Within HSE06, the fluorine-boron pair (FO–BBe) in wurtzite BeO (remark: B_Be–F_O(-3) can rearrange into a lower defect; B_Be–F_O(-4) can rearrange into a lower defect; B_Be–F_O(-4) may not be converged; B_Be–F_O can rearrange into a lower defect) is found to have a transition level (3−/4−) above Ev of 8.64 eV and a transition level (3−/4−) below Ec of 0.94 eV.

Gallium-site magnesium (MgGa) in hexagonal K6Na3GaSb4 [P63/mmc] was studied in r2SCAN+rVV10 with HSE06 band edges (remark: further charges may be stable), where its acceptor ionization energy (0/−) equals 0.77 eV and its acceptor level (0/−) below Ec equals 0.61 eV.

Within r2SCAN with HSE06 band edges, dysprosium-site calcium (CaDy) in tetragonal DyPS4 [I41/acd] (site 8a: 0 0.25 0.38) (remark: further charges may be stable; 4f levels left out) is found to have an acceptor ionization energy (0/−) of 0.61 eV and an acceptor level (0/−) below Ec of 2.60 eV.

Within DD-RSH-CAM, interstitial neodymium (Nd_{i}) in matlockite-type NdOCl (remark: 4f levels left out) is found to have a triple donor level (3+/2+) above Ev of 4.35 eV, a triple donor level (3+/2+) below Ec of 2.89 eV, a double donor level (2+/+) above Ev of 4.46 eV, a double donor level (2+/+) below Ec of 2.78 eV, a donor level (+/0) above Ev of 5.56 eV and a donor ionization energy (+/0) of 1.68 eV.